First-principles data

When LiCd2GaTe4 (I-42m) (3 GPa) is calculated with HSE, the calculated minimum direct band gap is 2.341 eV.

When Cd5Mg3Se4Te4 (R3m) is calculated with HSEsol, the calculated minimum direct band gap is 1.217 eV.

When SiGe (P-4m2) is calculated with DFT-LDA, the calculated minimum direct band gap is 0.379 eV.

We ran PBEsol+D3 on PH2F3 (Cmcm) and found that its calculated minimum direct band gap is 5.734 eV.

When Li3PSe3S (Cm) is calculated with GW (G₀W₀@HSE06), the calculated minimum direct band gap is 4.053 eV.

When RbKZn2As2 (P-3m1) is calculated with DFT-LDA, the calculated minimum direct band gap is 0.484 eV.

We ran HSE on CsLiTiF6 (P312) and found that its calculated minimum direct band gap is 7.031 eV.

When AgBiS (Pnma) is calculated with HSE, the calculated minimum direct band gap is 0.598 eV.

When La4O4TeS (Cmmm) ((100)-plane biaxial strain: +1.6%) is calculated with B3PW91, the calculated minimum direct band gap is 3.724 eV.

When InAl3N4 (P3m1) (8 GPa) is calculated with GW (G₀W₀@r2SCAN), the calculated minimum direct band gap is 2.976 eV.

When KAgSe (P4/nmm) (+5.4% shear strain between [001] and [110]) is calculated with r²SCAN, the calculated minimum direct band gap is 0.935 eV.

We ran HSE on Cs4Cd2SnSi (Amm2) (at the lattice parameters of Cs4Zn2SnSi) and found that its calculated minimum direct band gap is 0.677 eV.

When Ga4InAl2N7 (R3m) is calculated with LMBJ, the calculated minimum direct band gap is 3.208 eV.

We ran LAK on SrAl2C2 (P-3m1) ((0001)-plane biaxial strain: -0.5%) and found that its calculated minimum direct band gap is 1.803 eV.

When Be3ZnSe4 (P-43m) ((110)-plane biaxial strain: +1%) is calculated with LDA+SOC, the calculated minimum direct band gap is 2.405 eV.

When InSbTeO6 (P312) is calculated with HSE (remark: doubtful: two programs disagree under PBEsol), the calculated minimum direct band gap is 2.365 eV.

When BeGePAs (I212121) is calculated with r²SCAN, the calculated minimum direct band gap is 1.423 eV.

When Sr2ZnTe2F2 (P-4m2) (biaxially strained by +3.6% in the (100) plane, cell otherwise fixed) is calculated with DD-RSH-CAM, the calculated minimum direct band gap is 2.777 eV.

We ran DD-PBE0 on TiAuGa (F-43m) and found that its calculated minimum direct band gap is 1.085 eV.

We ran HSE on CuAlI4 (I-4) and found that its calculated minimum direct band gap is 3.812 eV.

When Rb2TlInBr4 (P2/m) is calculated with mTASK, the calculated minimum direct band gap is 5.170 eV.

When Mg4ZnSe5 (R-3m) is calculated with r2SCAN50, the calculated minimum direct band gap is 4.927 eV.

We ran HSE on Rb2KTcO4 (I-4) (7.5 GPa) and found that its calculated minimum direct band gap is 2.819 eV.

When triclinic CaGe2O5 ((100)-plane biaxial strain: -1%) is calculated with HSE, the calculated minimum direct band gap is 4.814 eV, the strain-induced change in total energy is 2.179 meV per atom and the average in-plane stress (tensile positive) is -3.081 GPa.

When Zn6S3Se2Te (P3m1) ((0001)-plane biaxial strain: +0.75%) is calculated with HSE, the calculated minimum direct band gap is 1.284 eV, the strain-induced change in total energy is 1.012 meV per atom and the average in-plane stress (tensile positive) is 0.952 GPa.

We ran HSE on SnGeSi (P-3m1) (remark: doubtful) and found that its calculated minimum direct band gap is 0.209 eV.

We ran HSE on HgZn4S4Te (R3m) and found that its calculated minimum direct band gap is 0.801 eV and its harmonic mean of the directional hole effective masses is 0.313 m0.

When Pb5Au2O8 (I4/mmm) (at the lattice parameters of Ba5Au2O8) is calculated with HSE, the calculated minimum direct band gap is 0.976 eV.

When KICl2 (potassium iododichloride) (P63/mmc) is calculated with revM11, the calculated minimum direct band gap is 8.284 eV.

When SeO2 (selenious anhydride) (C2/c) is calculated with HSE06+D3(BJ) (remark: doubtful: it relaxed to a cell whose proportions differ from the given one's by over 8%), the calculated minimum direct band gap is 4.816 eV.

We ran HSE on Sc2In3GaN6 (C2/m) and found that its calculated minimum direct band gap is 2.955 eV.

We ran HSE on KNa4CuO2Se (P4/mmm) and found that its calculated minimum direct band gap is 2.962 eV.